DFT results

Task: estimate the ωB97M-V/C-PCM//B3LYP-D4 result for the Ge–H oxidation reaction between the germanium model cluster GeH<sub>2</sub>(GeH<sub>3</sub>)-H and H<sub>2</sub>SO<sub>5</sub> in water (+3 explicit H2O, [preassociated etchant] = 1 M, one-step oxidation) (remark: this method missed its lab check).
Answer: reactant-complex free energy at 25 °C, referenced to the free reactants 36.0 kJ/mol and free energy of the product complex with respect to the isolated reactants at 25 °C -358.3 kJ/mol

Task: estimate the ωB97M-V/SMD//B3LYP-D4 result for hydrolytic cleavage of the aluminum–nitrogen bond of the AlN model compound AlF<sub>2</sub>(H<sub>2</sub>O)-NHAl(OH)<sub>2</sub>(H<sub>2</sub>O) by H2O in an aqueous medium (hydrolyzed in pure water, 3 more waters included explicitly) (remark: this method missed its lab check; includes the metal's uptake of water; the metal may hold too few waters; forms with a further bridge, which can be much lower, were left out).
Answer: reactant-complex free energy at 25 °C, referenced to the free reactants -23.0 kJ/mol, transition-state Gibbs energy with respect to the separated reactants (Al–N scission, 25 °C) 39.0 kJ/mol and free energy of the product complex with respect to the isolated reactants at 25 °C -59.4 kJ/mol

Q: What does PBE0-D3(BJ)/SMD//B3LYP-D4 give for the aqueous cleavage of the Si-O bond of Si(OSiH3)2(SiH3)-OSiH3 (a cluster model of silicon's native oxide) by H3PO4 (3 additional explicit water molecules, 1 M etchant, associative mechanism) (remark: this method missed its lab check)?
A: The reactant-complex free energy at 25 °C, referenced to the free reactants is 28.9 kJ/mol, the ΔG‡(TS1) vs. separated reactants (Si–O formation, 25 °C) is 75.3 kJ/mol, the relative Gibbs energy of the intermediate adduct (25 °C, separated reactants taken as zero) is 71.7 kJ/mol and the free energy of the product complex with respect to the isolated reactants at 25 °C is 30.0 kJ/mol.

Q: What does ωB97M-V/SMD//B3LYP-D4 give for the aqueous oxidation of the Si-Si bond of Si(OH)3-SiH2BH3⁻ (a cluster model of boron-doped silicon) by HO2⁻ (3 extra explicit H2O, [etchant] = 1 M, multistep oxidation pathway) (remark: this method missed its lab check; continuum solvation is poor at so high a charge)?
A: The reactant-complex free energy at 25 °C, referenced to the free reactants is 6.7 kJ/mol, the ΔG‡(TS1) vs. separated reactants (Si–O formation, 25 °C) is 50.5 kJ/mol, the relative Gibbs energy of the intermediate adduct (25 °C, separated reactants taken as zero) is 26.4 kJ/mol, the Gibbs free energy change from the separate reactants to transition state 2 (Si–O bond formation, Si–Si and O–O bond rupture, H transfer) at 25 °C is 52.5 kJ/mol and the free energy of the product complex with respect to the isolated reactants at 25 °C is -549.7 kJ/mol.